Within r²SCAN, the (21-30) surface of TbNi3Cu2 (P6/mmm) (no spin) is found to have a work function of 3.79 eV. monoclinic In2Zr3Te6(10-1) surface (C2/m) was studied in r2SCAN+rVV10, where its work function equals 4.08 eV. tetragonal MgZr2Ga2(210) surface (P4/mbm) was studied in r²SCAN, where its work function equals 4.26 eV. The (110) surface of Heusler ScCu2In (Fm-3m) was studied in r²SCAN, where its work function equals 4.06 eV. tetragonal Ir2ZnSi(101) surface (P4/mmm) was studied in r²SCAN, where its work function equals 4.80 eV. Within r²SCAN, tetragonal Hf3Tl(112) surface (I4/mmm) is found to have a work function of 4.17 eV. The (100) surface of ZrCo4Al (F-43m) was studied in r²SCAN, where its work function equals 4.52 eV. Within r²SCAN, the (110) surface of Tb2PtZn (Fm-3m) is found to have a work function of 3.30 eV. orthorhombic HfIrCu(011) surface (Cmcm) was studied in r²SCAN, where its work function equals 3.70 eV. Within r²SCAN, hexagonal Zr5Ir3(0001) surface (P6_3/mcm) is found to have a work function of 3.48 eV. Within r²SCAN, the (112) surface of TaNi2 (I4/mmm) (no spin) is found to have a work function of 3.80 eV. hexagonal LaAu2(0001) surface (P6/mmm) was studied in r²SCAN, where its work function equals 3.90 eV. Within r²SCAN, hexagonal hafnium diboride(10-12) surface is found to have a work function of 4.05 eV. Experimentally, HfB2 (P6/mmm) has a work function of 3.6 eV (298 K). Within r²SCAN, hexagonal Ni3InGa2(20-21) surface (P6/mmm) (NSP calculation) is found to have a work function of 4.49 eV. Within r²SCAN, hcp cadmium metal(0001) surface is found to have a work function of 3.90 eV. When Cd (P63/mmc) is measured, the work function is 4.04 eV (approximate, photoelectric threshold). Within r²SCAN, orthorhombic Y5HfRh6(001) surface (Immm) is found to have a work function of 3.47 eV. cubic V6OsSi(321) surface (Pm-3) was studied in r²SCAN, where its work function equals 3.99 eV. A (110) slab of cubic Fe3Si (triiron silicide) (Fm-3m) was studied in r²SCAN, where its work function equals 4.73 eV. cubic Y4IrCu3(211) surface (Im-3m) was studied in r²SCAN, where its work function equals 3.04 eV. rhombohedral MnBe2Si(11-20) surface (R3m) was studied in PBEsol, where its work function equals 4.61 eV. Within r²SCAN, a (10-11) slab of hexagonal RhB (rhodium monoboride) (P6_3/mmc) is found to have a work function of 5.24 eV. Within r²SCAN, tetragonal Cu2PtGa(212) surface (P4/mmm) is found to have a work function of 4.68 eV. orthorhombic Sr3Pt4In4(110) surface (Immm) was studied in r²SCAN, where its work function equals 2.77 eV. Within r²SCAN, tetragonal TcPdAl2(311) surface (P4/mmm) is found to have a work function of 4.50 eV. Within r²SCAN, orthorhombic Y2Cu3Ga5(120) surface (Ibam) is found to have a work function of 4.02 eV. Within r2SCAN+rVV10, the (120) surface of Ba5In2Bi6 (Pbam) is found to have a work function of 3.25 eV. Within r²SCAN, the (001) surface of LuNbSi (P4/nmm) is found to have a work function of 2.56 eV. trigonal NiAuBi2(11-20) surface (P-3m1) (NSP calculation) was studied in r²SCAN, where its work function equals 4.36 eV. monoclinic Pd5B(021) surface (P2_1/c) was studied in r²SCAN, where its work function equals 4.57 eV. tetragonal La2ZnSnBi3(110) surface (P-4m2) was studied in r2SCAN+rVV10, where its work function equals 3.75 eV. Within r²SCAN, trigonal Ti2Mn4Al3(02-23) surface (P-3m1) is found to have a work function of 3.70 eV. Within r²SCAN, orthorhombic LuOsB2(201) surface (Pnma) is found to have a work function of 3.81 eV.